Calculated properties

According to r2SCAN+rVV10, the band of the O-H stretch of OH bonded to Hf (the 3rd highest in wavenumber of 3 such; one mode per cell) at the reacting site before the step Hf-O-H* + Zr(NMe2)4 → Hf-O-Zr(NMe2)3* + HNMe2 (earlier: HfCl4 binds at O-H and loses Cl as HCl, then H2O replaces the grafted group's Cl with OH, releasing HCl (three times)) on Q³ α-cristobalite SiO$_{2}$(101) surface (4.9 SiOH nm⁻²) (1.6 nm² surface cell) (remark: such values missed their lab check in r2SCAN+rVV10) has a harmonic wavenumber of 3807 cm-1, an anharmonic wavenumber (Morse estimate) of 3623 cm-1 and a harmonic wavenumber with D in place of H of 2771 cm-1.